Calculated properties

[HSE06] Cu₅Ge [R32, #155], +1.6% biaxial strain parallel to (0001) (remark: without LO-TO splitting): highest phonon wavenumber at q = 0 (without LO–TO splitting) = 226 cm-1
[PET-OMat-S (machine-learned potential)] Zn₄Cu₂Ga [I4/mmm, #139]: G_VRH = 19.57 GPa, isotropic Young's modulus in the Voigt–Reuss–Hill (VRH) scheme = 54.08 GPa, elastic constant C11 = 77.86 GPa, elastic constant C12 = 73.16 GPa, elastic constant C13 = 71.82 GPa, elastic constant C33 = 105.3 GPa